Relaxed structures from a DFT study of F on C's site at the Si core of the Lomer edge dislocation in SiC (F-43m)

They can include metastable forms and reference structures, such as a clean host or a free molecule. Learned potentials proposed many of the starting structures, and made any amorphous part.

The defect in the dipole's cell (C279FSi280, charge +1), relaxed in r2SCAN:
560
Lattice="15.3561 -15.482 -1.5404 15.3562 15.482 1.5401 0 0 12.3218" pbc="T T T"
Si 15.298 -13.824 0
C 13.908 -12.651 0
C 16.954 -12.726 -0.001
Si 15.741 -9.395 0.001
Si 18.818 -9.437 0.003
Si 12.734 -9.316 0
Si 9.728 -9.204 0
C 14.274 -8.262 0.001
C 17.31 -8.303 0.001
C 20.423 -8.34 0.004
C 8.188 -8.19 0
C 11.269 -8.203 0
Si 6.649 -5.158 0
Si 9.726 -5.158 0
Si 12.738 -5.071 0
Si 15.739 -4.993 0.001
Si 18.824 -4.946 0.002
Si 21.967 -4.872 0.002
Si 25.12 -4.872 0.002
C 8.188 -4.17 -0.001
C 5.176 -4.056 0
C 11.199 -4.056 0
C 14.175 -3.914 0.002
C 17.223 -3.864 0.001
C 20.343 -3.79 0.001
C 26.744 -3.79 0.001
C 23.544 -3.69 0.001
Si 7.026 -1.03 -0.002
Si 9.349 -1.029 -0.001
Si 4.112 -0.722 0.02
Si 12.263 -0.722 0.02
Si 1.093 -0.595 0.001
Si 15.282 -0.595 0.001
Si 18.371 -0.519 0.001
Si 28.716 -0.519 0
Si 21.556 -0.363 0
Si 25.531 -0.363 0
C 5.781 0.307 0.037
C 10.595 0.307 0.037
C 15.059 -14.909 1.541
Si 14.068 -11.563 1.54
Si 17.114 -11.633 1.54
C 18.755 -10.56 1.54
C 15.66 -10.488 1.54
C 12.675 -10.372 1.54
Si 8.188 -7.179 1.54
Si 11.271 -7.183 1.541
Si 14.286 -7.194 1.541
Si 17.325 -7.192 1.542
Si 20.431 -7.193 1.545
Si 23.544 -7.194 1.545
C 6.641 -6.171 1.541
C 9.734 -6.171 1.54
C 12.778 -6.116 1.541
C 15.791 -6.084 1.542
C 18.867 -6.072 1.542
C 21.988 -6.031 1.542
Si 8.188 -3.171 1.54
Si 5.246 -3.019 1.541
Si 11.129 -3.019 1.542
Si 14.061 -2.838 1.548
Si 17.108 -2.762 1.542
Si 20.262 -2.664 1.541
Si 26.826 -2.665 1.541
Si 23.544 -2.532 1.541
C 6.769 -2.045 1.537
C 9.606 -2.044 1.538
C 15.48 -1.679 1.542
C 18.569 -1.614 1.541
C 28.518 -1.614 1.541
C 21.776 -1.479 1.541
C 25.311 -1.479 1.541
Si 6.174 1.419 1.522
Si 10.201 1.419 1.523
Si 3.017 1.586 1.538
Si 13.358 1.586 1.538
Si 16.434 1.658 1.54
Si 19.447 1.758 1.54
Si 27.641 1.758 1.54
Si 22.256 2.088 1.54
Si 24.831 2.088 1.54
C 8.187 2.43 1.462
C 4.757 2.657 1.537
C 11.618 2.657 1.537
C 14.777 2.756 1.54
C 17.823 2.831 1.54
C 20.704 3.051 1.54
C 26.384 3.051 1.54
C 23.544 3.325 1.54
Si 12.913 6.045 1.543
Si 15.99 6.087 1.541
Si 18.997 6.166 1.541
Si 22.004 6.278 1.54
C 8.187 7.122 1.544
C 11.308 7.142 1.545
C 14.421 7.179 1.541
C 17.457 7.22 1.541
C 20.462 7.279 1.541
Si 18.993 10.41 1.541
Si 12.907 10.536 1.542
Si 15.992 10.488 1.542
C 14.509 11.618 1.541
C 17.556 11.568 1.542
C 3.901 -1.784 1.555
C 12.474 -1.784 1.555
Si 6.604 5.982 1.56
Si 9.771 5.982 1.56
Si 15.305 -13.823 3.081
C 13.912 -12.652 3.081
C 16.963 -12.726 3.08
Si 15.744 -9.396 3.08
Si 18.823 -9.441 3.08
Si 12.735 -9.317 3.08
Si 9.728 -9.205 3.08
C 20.431 -8.351 3.081
C 14.275 -8.263 3.08
C 17.313 -8.305 3.08
C 8.188 -8.191 3.08
C 11.269 -8.204 3.08
Si 6.65 -5.159 3.081
Si 9.725 -5.159 3.081
Si 12.736 -5.072 3.082
Si 15.738 -4.994 3.083
Si 18.823 -4.945 3.081
Si 21.967 -4.872 3.081
Si 25.12 -4.872 3.081
C 8.187 -4.17 3.081
C 5.177 -4.057 3.082
C 11.198 -4.057 3.082
C 14.174 -3.916 3.085
C 17.22 -3.862 3.081
C 20.342 -3.789 3.081
C 26.745 -3.789 3.081
C 23.544 -3.69 3.081
Si 7.036 -1.037 3.077
Si 9.338 -1.036 3.077
Si 4.161 -0.688 3.081
Si 12.214 -0.688 3.081
Si 1.112 -0.59 3.08
Si 15.263 -0.59 3.08
Si 18.364 -0.517 3.081
Si 28.724 -0.517 3.08
Si 21.554 -0.362 3.081
Si 25.534 -0.362 3.08
C 5.891 0.379 3.078
C 10.485 0.379 3.078
C 2.789 0.51 3.081
C 13.586 0.51 3.08
C 16.673 0.574 3.081
C 19.766 0.673 3.081
C 27.321 0.673 3.081
C 22.726 1.071 3.08
C 24.361 1.071 3.081
Si 8.187 3.593 3.078
Si 4.896 3.763 3.081
Si 11.479 3.763 3.081
Si 14.617 3.849 3.081
Si 17.664 3.919 3.081
Si 20.612 4.102 3.08
Si 26.476 4.102 3.08
Si 23.544 4.29 3.08
C 6.592 4.789 3.078
C 9.783 4.788 3.078
C 12.975 4.922 3.08
C 16.071 4.993 3.081
C 19.056 5.11 3.081
C 22.014 5.273 3.08
C 25.073 5.273 3.08
Si 11.3 8.289 3.085
Si 14.407 8.29 3.082
Si 17.445 8.287 3.081
Si 20.46 8.298 3.081
C 12.864 9.409 3.083
C 15.94 9.397 3.082
C 18.953 9.366 3.081
C 9.743 9.451 3.082
Si 17.67 12.643 3.088
Si 14.623 12.719 3.082
C 16.251 13.803 3.083
C 15.059 -14.909 4.621
Si 14.068 -11.563 4.621
Si 17.114 -11.633 4.621
C 18.755 -10.56 4.621
C 15.66 -10.489 4.621
C 12.675 -10.372 4.621
Si 8.188 -7.181 4.621
Si 11.271 -7.184 4.621
Si 14.286 -7.195 4.62
Si 17.325 -7.193 4.62
Si 20.431 -7.193 4.616
Si 23.544 -7.194 4.616
C 6.641 -6.173 4.621
C 9.733 -6.173 4.621
C 12.778 -6.118 4.621
C 15.792 -6.087 4.62
C 18.867 -6.073 4.619
C 21.988 -6.031 4.619
Si 8.187 -3.168 4.621
Si 5.25 -3.016 4.621
Si 11.125 -3.016 4.621
Si 14.05 -2.829 4.621
Si 17.103 -2.761 4.621
Si 20.26 -2.664 4.621
Si 26.827 -2.664 4.621
Si 23.544 -2.532 4.621
C 6.769 -2.041 4.621
C 9.606 -2.041 4.621
C 3.923 -1.763 4.621
C 12.452 -1.763 4.621
C 15.471 -1.674 4.621
C 18.565 -1.613 4.621
C 28.523 -1.613 4.621
C 21.775 -1.479 4.621
C 25.313 -1.479 4.621
Si 6.22 1.433 4.621
Si 10.155 1.433 4.621
Si 3.036 1.593 4.621
Si 13.339 1.593 4.621
Si 16.426 1.66 4.621
Si 19.444 1.759 4.621
Si 27.644 1.759 4.621
Si 22.256 2.088 4.621
Si 24.832 2.088 4.621
C 8.187 2.409 4.621
C 4.774 2.657 4.621
C 11.602 2.657 4.621
C 14.768 2.756 4.621
C 17.819 2.83 4.621
C 20.702 3.051 4.621
C 26.385 3.05 4.621
C 23.544 3.325 4.621
Si 6.619 5.954 4.621
Si 9.756 5.954 4.621
Si 12.908 6.041 4.621
Si 15.987 6.086 4.621
Si 18.996 6.165 4.621
Si 22.003 6.277 4.62
C 8.188 7.114 4.621
C 11.3 7.131 4.621
C 14.418 7.176 4.621
C 17.456 7.219 4.621
C 20.462 7.278 4.62
Si 18.995 10.41 4.622
Si 12.909 10.537 4.621
Si 15.993 10.488 4.623
C 14.511 11.62 4.622
C 17.557 11.566 4.625
Si 15.297 -13.824 6.161
C 13.908 -12.651 6.161
C 16.954 -12.726 6.162
Si 15.741 -9.395 6.16
Si 18.818 -9.438 6.158
Si 12.734 -9.317 6.161
Si 9.728 -9.204 6.161
C 14.274 -8.262 6.161
C 17.311 -8.303 6.16
C 20.423 -8.34 6.157
C 8.188 -8.191 6.161
C 11.269 -8.204 6.161
Si 6.65 -5.159 6.16
Si 9.725 -5.159 6.16
Si 12.736 -5.072 6.16
Si 15.738 -4.994 6.158
Si 18.823 -4.946 6.159
Si 21.967 -4.872 6.159
Si 25.12 -4.872 6.159
C 8.187 -4.17 6.16
C 5.177 -4.058 6.16
C 11.198 -4.057 6.16
C 14.174 -3.916 6.156
C 17.221 -3.863 6.16
C 20.342 -3.79 6.16
C 26.745 -3.79 6.16
C 23.544 -3.69 6.16
Si 7.036 -1.037 6.164
Si 9.338 -1.036 6.164
Si 4.161 -0.688 6.161
Si 12.214 -0.688 6.161
Si 1.112 -0.59 6.161
Si 15.264 -0.59 6.161
Si 18.364 -0.517 6.161
Si 28.724 -0.517 6.161
Si 21.554 -0.362 6.161
Si 25.533 -0.362 6.161
C 5.891 0.379 6.163
C 10.484 0.379 6.164
C 2.789 0.51 6.161
C 13.586 0.51 6.161
C 16.673 0.574 6.161
C 19.767 0.673 6.161
C 27.321 0.673 6.161
C 22.726 1.071 6.161
C 24.361 1.071 6.161
Si 8.187 3.593 6.164
Si 4.896 3.763 6.16
Si 11.479 3.763 6.16
Si 14.617 3.849 6.161
Si 17.664 3.919 6.161
Si 20.612 4.102 6.161
Si 26.476 4.102 6.161
Si 23.544 4.29 6.161
C 6.592 4.788 6.164
C 9.783 4.788 6.164
C 12.975 4.922 6.162
C 16.071 4.993 6.161
C 19.056 5.11 6.161
C 22.014 5.273 6.161
C 25.073 5.273 6.161
Si 11.3 8.289 6.157
Si 14.406 8.289 6.16
Si 17.445 8.286 6.161
Si 20.46 8.297 6.161
C 12.864 9.409 6.16
C 15.939 9.395 6.161
C 18.953 9.364 6.161
C 9.743 9.451 6.16
Si 14.628 12.721 6.161
Si 17.681 12.653 6.161
C 16.26 13.807 6.161
C 15.043 -14.912 7.701
Si 14.063 -11.563 7.701
Si 17.103 -11.634 7.701
C 18.749 -10.554 7.701
C 15.655 -10.486 7.701
C 12.672 -10.371 7.701
Si 8.188 -7.179 7.701
Si 11.271 -7.183 7.701
Si 14.286 -7.194 7.701
Si 17.324 -7.191 7.7
Si 20.431 -7.19 7.699
Si 23.544 -7.189 7.697
C 6.641 -6.171 7.701
C 9.734 -6.171 7.701
C 12.778 -6.116 7.701
C 15.79 -6.084 7.7
C 18.867 -6.073 7.7
C 21.988 -6.03 7.7
Si 8.187 -3.171 7.701
Si 5.246 -3.019 7.7
Si 11.129 -3.019 7.7
Si 14.061 -2.839 7.694
Si 17.108 -2.763 7.7
Si 20.262 -2.665 7.7
Si 26.825 -2.665 7.701
Si 23.544 -2.533 7.701
C 6.769 -2.045 7.704
C 9.606 -2.044 7.704
C 3.901 -1.784 7.687
C 12.474 -1.784 7.687
C 15.48 -1.679 7.699
C 18.569 -1.614 7.7
C 28.518 -1.614 7.7
C 21.776 -1.479 7.701
C 25.311 -1.48 7.701
Si 6.174 1.419 7.719
Si 10.201 1.419 7.719
Si 3.017 1.586 7.703
Si 13.358 1.586 7.703
Si 16.434 1.658 7.702
Si 19.447 1.758 7.701
Si 27.641 1.758 7.701
Si 22.256 2.088 7.701
Si 24.831 2.088 7.701
C 4.757 2.657 7.705
C 11.618 2.657 7.705
C 14.777 2.756 7.702
C 17.823 2.831 7.701
C 20.704 3.051 7.701
C 26.384 3.051 7.701
C 23.544 3.325 7.701
Si 6.604 5.982 7.682
Si 9.771 5.981 7.682
Si 12.913 6.044 7.699
Si 15.99 6.087 7.7
Si 18.997 6.165 7.701
Si 22.004 6.278 7.701
C 8.187 7.122 7.698
C 11.308 7.141 7.697
C 14.42 7.178 7.701
C 17.457 7.219 7.701
C 20.462 7.278 7.701
Si 18.995 10.409 7.7
Si 12.908 10.536 7.7
Si 15.993 10.488 7.699
C 14.51 11.619 7.7
C 17.557 11.566 7.697
C 8.187 2.43 7.78
Si 8.187 3.799 9.098
Si 15.28 -13.826 9.241
C 13.896 -12.651 9.241
C 16.921 -12.726 9.241
Si 15.74 -9.394 9.241
Si 18.818 -9.437 9.241
Si 12.733 -9.316 9.241
Si 9.728 -9.204 9.241
C 14.274 -8.262 9.241
C 17.31 -8.302 9.241
C 20.425 -8.341 9.241
C 8.188 -8.19 9.242
C 11.269 -8.203 9.241
Si 6.649 -5.158 9.242
Si 9.726 -5.158 9.242
Si 12.738 -5.071 9.241
Si 15.739 -4.993 9.241
Si 18.824 -4.946 9.241
Si 21.967 -4.872 9.241
Si 25.12 -4.872 9.241
C 8.188 -4.171 9.242
C 5.176 -4.056 9.242
C 11.199 -4.056 9.242
C 14.175 -3.914 9.239
C 17.223 -3.864 9.241
C 20.343 -3.79 9.241
C 26.744 -3.79 9.241
C 23.544 -3.69 9.241
Si 7.026 -1.03 9.243
Si 9.349 -1.029 9.243
Si 4.112 -0.722 9.222
Si 12.263 -0.722 9.222
Si 1.093 -0.595 9.241
Si 15.282 -0.595 9.24
Si 18.371 -0.519 9.241
Si 28.716 -0.519 9.241
Si 21.556 -0.363 9.241
Si 25.531 -0.363 9.241
C 5.781 0.307 9.204
C 10.595 0.307 9.205
C 2.756 0.498 9.24
C 13.619 0.498 9.24
C 16.688 0.57 9.241
C 19.773 0.672 9.241
C 27.315 0.672 9.241
C 22.727 1.071 9.241
C 24.36 1.071 9.241
Si 4.87 3.757 9.239
Si 11.505 3.757 9.239
Si 14.628 3.848 9.241
Si 17.669 3.918 9.242
Si 20.613 4.103 9.242
Si 26.474 4.103 9.241
Si 23.544 4.29 9.241
C 6.578 4.822 9.234
C 9.797 4.822 9.234
C 12.982 4.928 9.242
C 16.076 4.996 9.241
C 19.059 5.112 9.241
C 22.015 5.274 9.241
C 25.072 5.274 9.241
Si 11.3 8.291 9.239
Si 14.407 8.29 9.24
Si 17.445 8.287 9.241
Si 20.46 8.299 9.241
C 12.864 9.409 9.241
C 15.941 9.398 9.24
C 18.953 9.366 9.241
C 9.743 9.452 9.24
Si 17.67 12.643 9.234
Si 14.623 12.719 9.24
C 16.251 13.803 9.239
C 15.044 -14.912 10.782
Si 14.063 -11.563 10.782
Si 17.102 -11.633 10.782
C 18.748 -10.554 10.782
C 15.655 -10.486 10.782
C 12.672 -10.37 10.782
Si 8.188 -7.179 10.782
Si 11.271 -7.183 10.782
Si 14.286 -7.194 10.782
Si 17.324 -7.191 10.782
Si 20.431 -7.19 10.784
Si 23.544 -7.189 10.786
C 6.641 -6.171 10.782
C 9.734 -6.171 10.782
C 12.778 -6.116 10.782
C 15.791 -6.084 10.782
C 18.867 -6.072 10.782
C 21.988 -6.03 10.783
Si 8.188 -3.169 10.782
Si 5.245 -3.016 10.782
Si 11.13 -3.016 10.782
Si 14.062 -2.837 10.782
Si 17.11 -2.764 10.782
Si 20.263 -2.665 10.782
Si 26.824 -2.665 10.782
Si 23.544 -2.533 10.782
C 6.769 -2.04 10.782
C 9.605 -2.04 10.782
C 3.902 -1.778 10.782
C 12.473 -1.778 10.782
C 15.484 -1.681 10.782
C 18.571 -1.615 10.782
C 28.516 -1.615 10.782
C 21.777 -1.48 10.782
C 25.31 -1.48 10.782
Si 5.887 1.272 10.781
Si 10.491 1.271 10.782
Si 2.964 1.579 10.782
Si 13.411 1.579 10.782
Si 16.452 1.656 10.782
Si 19.453 1.758 10.782
Si 27.635 1.758 10.782
Si 22.257 2.088 10.782
Si 24.83 2.088 10.782
C 4.661 2.657 10.782
C 11.713 2.657 10.782
C 14.81 2.756 10.782
C 17.835 2.831 10.782
F 8.189 3.11 10.782
C 20.707 3.052 10.782
C 26.38 3.052 10.782
C 23.544 3.325 10.782
Si 6.612 5.99 10.782
Si 9.763 5.99 10.782
Si 12.913 6.045 10.782
Si 15.991 6.087 10.782
Si 18.998 6.166 10.782
Si 22.004 6.278 10.782
C 8.187 7.128 10.782
C 11.306 7.14 10.782
C 14.421 7.179 10.782
C 17.457 7.22 10.782
C 20.462 7.279 10.782
Si 18.993 10.41 10.781
Si 12.907 10.536 10.781
Si 15.992 10.488 10.781
C 14.509 11.618 10.781
C 17.556 11.568 10.78
C 2.756 0.498 12.324
C 13.619 0.498 12.324
C 16.688 0.57 12.323
C 19.773 0.672 12.322
C 27.315 0.672 12.322
C 22.727 1.071 12.322
C 24.36 1.071 12.322
Si 4.87 3.757 12.324
Si 11.505 3.757 12.324
Si 14.629 3.849 12.322
Si 17.669 3.919 12.322
Si 20.613 4.103 12.322
Si 26.474 4.103 12.322
Si 23.544 4.29 12.322
C 6.578 4.822 12.33
C 9.797 4.822 12.33
C 12.982 4.928 12.322
C 16.076 4.996 12.322
C 19.059 5.112 12.322
C 22.015 5.274 12.322
C 25.072 5.274 12.322
Si 11.3 8.291 12.324
Si 14.407 8.29 12.323
Si 17.445 8.288 12.322
Si 20.46 8.299 12.322
C 12.864 9.409 12.323
C 15.94 9.398 12.322
C 18.953 9.366 12.322
C 9.743 9.452 12.323
Si 17.67 12.645 12.322
Si 14.621 12.718 12.322
C 16.247 13.801 12.322
Si 8.187 3.799 12.466
